{"compound": "Ir adatom on the Si-terminated IrSi(011) surface (MnP structure)", "system": "most stable bulk-truncated termination", "method": "r2SCAN", "remark": "not checked against measurements; the perfect crystal would probably distort at 0 K; uses lower magnetic states in which it wasn't relaxed; the crystal distorts easily, so it may depend on the cell; may not be converged with the cell's size", "E_f^eff at 300 °C (relative to stoichiometric bulk) [eV]": 1.13}
{"compound": "amorphous InGaZnO4 with 6.9 OH per nm²", "system": "N atom (bonded to 2 C and Si; accepting an H bond from O) of intact adsorbed SiH(NMe2)3, coverage 0.86 per nm²", "method": "HSE06 ΔSCF on r²SCAN+rVV10 geometries", "remark": "not checked against measurements; one small patch, and a learned potential made the glass; the surface is metastable, as it has a lower form; at best metastable, as a reacted form is lower", "N 1s core-level shift relative to N bonded to 2 C and Si in gas-phase SiH(NMe2)3 [eV]": -0.44}